compound & symmetry & system & expt. & theory & remark & bulk modulus [GPa] \\
\hline
orthorhombic K$_{2}$LiSb & Cmcm & - & - & PET-MAD-S 1.6 (machine-learned potential) & - & 15 \\
trigonal TaZrSTe$_{3}$ & P3m1 & - & - & rVV10 & - & 34 \\
cubic La$_{6}$C$_{2}$SnSb & Fm$\bar{3}$m & - & - & GGA-PBEsol & - & 68 \\
hexagonal Ba$_{3}$As$_{2}$Bi & P$\bar{6}$2m & - & - & r²SCAN & - & 32 \\
tetragonal VCu$_{8}$ & I4/mmm & - & - & GGA-PBEsol & not the ground state & 161 \\
hexagonal Y$_{2}$InC & P6$_{3}$/mmc & - & - & GGA-PBEsol & - & 72 \\
NaCoC4O4 & I-4m2 & - & - & PET-OMat-S (machine-learned potential) & - & 17 \\
tetragonal La$_{2}$PdPtGa$_{4}$Al$_{8}$ & I4/mmm & - & - & PET-OMat-S (machine-learned potential) & - & 85 \\
hexagonal BaRu$_{3}$Cu$_{2}$ & P6/mmm & - & - & MACE-MPA-0 (machine-learned potential) & - & 111 \\
YCuO3 & Pm-3m & - & - & SevenNet-0 (machine-learned potential) & - & 188 \\
orthorhombic Ta$_{3}$Nb$_{3}$W$_{4}$Mo$_{4}$ & Amm2 & ordering with Amm2 symmetry, 67% of pairs unlike & - & PET-OMat-S (machine-learned potential) & - & 230 \\
trigonal Cd$_{2}$Zn$_{2}$Se$_{3}$Te & P3m1 & - & - & PET-MAD-S 1.6 (machine-learned potential) & - & 49 \\
monoclinic Hf$_{4}$N$_{5}$ & C2/m & - & - & MACE-MPA-0 (machine-learned potential) & - & 203 \\
cubic MgAu$_{2}$Al & Fm$\bar{3}$m & - & - & PET-OMAD-S (machine-learned potential) & - & 104 \\
tetragonal Ni$_{5}$In$_{2}$Pb & I4/mmm & - & - & PET-OMat-S (machine-learned potential) & - & 126 \\
orthorhombic elemental sulfur & C222$_{1}$ & - & S (orthorhombic, Fddd): bulk modulus 7.7 GPa & PET-OMAD-S+D3(BJ) (machine-learned potential) & - & 20 \\
rhombohedral MgLa$_{2}$HfO$_{6}$ & R3 & - & - & SevenNet-l3i5 (machine-learned potential) & - & 108 \\
tetragonal Mo$_{8}$Ni & I4/mmm & - & - & r²SCAN & - & 260 \\
tetragonal Mn$_{4}$Fe$_{3}$Ni & P$\bar{4}$m2 & - & - & SevenNet-l3i5 (machine-learned potential) & - & 263 \\
monoclinic BaAgNiAl$_{5}$ & C2/c & - & - & MACE-MPA-0 (machine-learned potential) & - & 70 \\
tetragonal Ti$_{2}$CoPt$_{2}$CuAl$_{2}$ & P$\bar{4}$m2 & - & - & PET-OMat-S (machine-learned potential) & not the ground state & 165 \\
orthorhombic TiTe$_{3}$Se & Ama2 & lattice parameters set to HfTe$_{3}$Se values & - & r²SCAN & - & 22 \\
hexagonal Ir$_{2}$Te & P6$_{3}$/mmc & lattice parameters set to Pt$_{2}$Te values & - & SevenNet-l3i5 (machine-learned potential) & - & 162 \\
Ba2Fe2O5 & P4/mmm & - & - & GGA-PBEsol & not the ground state; doubtful & 122 \\
tetragonal La$_{2}$CoPtGa$_{4}$Al$_{8}$ & I4/mmm & - & - & GGA-PBEsol & - & 99 \\
hexagonal Nb$_{3}$SnTe$_{6}$ & P6$_{3}$22 & - & - & MACE-MPA-0 (machine-learned potential) & - & 34 \\
NbC & P63/mmc & - & NbC (Fm-3m): bulk modulus 300 GPa (ultrasonic) & HSE & - & 329 \\
orthorhombic Cu$_{3}$SbTe$_{4}$ & Pmm2 & Aem2 ordered phase & - & PET-OMat-S (machine-learned potential) & - & 48 \\
tetragonal CaLa$_{5}$S$_{8}$ & I$\bar{4}$ & - & - & r²SCAN & - & 72 \\
InGa2AlP4 & I-4 & - & - & GGA-PBEsol & - & 80 \\
tetragonal KNi$_{2}$Te$_{2}$ & I4/mmm & - & - & GGA-PBEsol & - & 38 \\
tetragonal Co$_{8}$Cu & I4/mmm & - & - & GGA-PBEsol & - & 231 \\